First-principles data

reaction Ru(chd)(CO)3* → Ru(CO)3* + chd* on Ru(10-15) precovered with 11.8 H per nm², 1.69 nm² cell, chd: 1,3-cyclohexadiene by rev-vdW-DF2 (remark: DFT didn't follow the whole path) -> Ru-C distance in the transition state (breaking bond) 3.37 Å, magnitude of the transition state's imaginary frequency (rigid slab) 66 cm-1, net Bader charge on the adsorbate in the transition state -1.18 e, zero-point correction to the forward barrier -0.12 eV